{"formula": "Ca2TeCl2", "sg": "P-3m1, No. 164", "case": "temperature: 300, mass of: Ca, mass: 87.6", "xc": "Boltzmann equation in r²SCAN+rVV10, with Ca's mass set to 87.6", "average lattice thermal conductivity at 300 K (BTE, r2SCAN) with the atomic mass of one element changed [W/(m K)]": 1.88, "phonon thermal conductivity κph in the highest-κ direction at 300 K, from the Boltzmann equation with r2SCAN and a modified mass for one element [W/(m K)]": 1.98, "r2SCAN BTE phonon thermal conductivity κph in the direction of poorest heat conduction at 300 K, with one element assigned a different mass [W/(m K)]": 1.82, "r2SCAN-BTE phonon thermal conductivity anisotropy factor (highest/lowest direction) at 300 K after changing the atomic mass of one element": 1.09, "isotopically pure average lattice thermal conductivity at 300 K (r2SCAN, BTE, one element's mass changed) [W/(m K)]": 1.89, "r²SCAN BTE mode-averaged phonon linewidth normalized by frequency at 300 K with mass substitution on one element [%]": 4.29}
{"formula": "Ga2BiP", "sg": "I-42d", "case": "temperature: 300, mass of: Ga, mass: 27.0", "xc": "Boltzmann equation in r²SCAN+rVV10, with Ga's mass set to 27", "average lattice thermal conductivity at 300 K (BTE, r2SCAN) with the atomic mass of one element changed [W/(m K)]": 18.53, "phonon thermal conductivity κph in the highest-κ direction at 300 K, from the Boltzmann equation with r2SCAN and a modified mass for one element [W/(m K)]": 19.60, "r2SCAN BTE phonon thermal conductivity κph in the direction of poorest heat conduction at 300 K, with one element assigned a different mass [W/(m K)]": 16.38, "r2SCAN-BTE phonon thermal conductivity anisotropy factor (highest/lowest direction) at 300 K after changing the atomic mass of one element": 1.20, "isotopically pure average lattice thermal conductivity at 300 K (r2SCAN, BTE, one element's mass changed) [W/(m K)]": 18.59, "r²SCAN BTE mode-averaged phonon linewidth normalized by frequency at 300 K with mass substitution on one element [%]": 0.63}